First-principles data

MoN (P63/mmc), -0.75% uniaxial strain along [0001] by r²SCAN → phonon-limited basal-plane resistivity at 300 K 14.00 uOhm cm, phonon-limited resistivity along the c axis at 300 K 58.77 uOhm cm, electron-phonon coupling constant λ 0.763, mean free path of electrons at 300 K 4.492 nm
Zr3Hf2AlC2 (P3m1, trigonal) by r²SCAN → phonon-limited basal-plane resistivity at 300 K 35.64 uOhm cm, phonon-limited resistivity along the c axis at 300 K 255.5 uOhm cm, electron-phonon coupling constant λ 0.811, mean free path of electrons at 300 K 5.225 nm
HfTaAg (P4/nmm, tetragonal) by GGA-PBEsol → phonon-limited basal-plane resistivity at 300 K 21.39 uOhm cm, phonon-limited resistivity along the c axis at 300 K 39.28 uOhm cm, electron-phonon coupling constant λ 0.539, mean free path of electrons at 300 K 4.456 nm
V3Mo2Rh (P4/mmm, tetragonal) by r²SCAN → phonon-limited basal-plane resistivity at 300 K 30.11 uOhm cm, phonon-limited resistivity along the c axis at 300 K 42.24 uOhm cm, electron-phonon coupling constant λ 0.551, mean free path of electrons at 300 K 5.758 nm
TaMoW6 (P4/mmm, tetragonal) by r²SCAN → phonon-limited basal-plane resistivity at 300 K 5.596 uOhm cm, phonon-limited resistivity along the c axis at 300 K 5.772 uOhm cm, electron-phonon coupling constant λ 0.190, mean free path of electrons at 300 K 22.96 nm
CaYPd4Al2 (P-6m2) by r²SCAN → phonon-limited basal-plane resistivity at 300 K 12.12 uOhm cm, phonon-limited resistivity along the c axis at 300 K 22.46 uOhm cm, electron-phonon coupling constant λ 0.361, mean free path of electrons at 300 K 8.941 nm
Ti6LiAs2 (P-62m, hexagonal) by r²SCAN → phonon-limited basal-plane resistivity at 300 K 180.4 uOhm cm, phonon-limited resistivity along the c axis at 300 K 61.19 uOhm cm, electron-phonon coupling constant λ 0.579, mean free path of electrons at 300 K 1.582 nm
TaWPt6 (P-6m2, hexagonal) by r²SCAN → phonon-limited basal-plane resistivity at 300 K 19.79 uOhm cm, phonon-limited resistivity along the c axis at 300 K 51.72 uOhm cm, electron-phonon coupling constant λ 0.293, mean free path of electrons at 300 K 9.767 nm
Ta2GeB (P63/mmc) by r²SCAN → phonon-limited basal-plane resistivity at 300 K 36.32 uOhm cm, phonon-limited resistivity along the c axis at 300 K 11.30 uOhm cm, electron-phonon coupling constant λ 0.427, mean free path of electrons at 300 K 6.599 nm
Nb2CSb (R-3m, rhombohedral) by r²SCAN → phonon-limited basal-plane resistivity at 300 K 40.88 uOhm cm, phonon-limited resistivity along the c axis at 300 K 65.76 uOhm cm, electron-phonon coupling constant λ 1.031, mean free path of electrons at 300 K 2.459 nm
TiNi2Al (P4/mmm, tetragonal) by GGA-PBEsol → phonon-limited basal-plane resistivity at 300 K 65.85 uOhm cm, phonon-limited resistivity along the c axis at 300 K 47.85 uOhm cm, electron-phonon coupling constant λ 1.192, mean free path of electrons at 300 K 2.549 nm
NiCo2SiGe (P-6m2, hexagonal), under 6 GPa by GGA-PBEsol → phonon-limited basal-plane resistivity at 300 K 11.58 uOhm cm, phonon-limited resistivity along the c axis at 300 K 21.39 uOhm cm, electron-phonon coupling constant λ 0.201, mean free path of electrons at 300 K 8.408 nm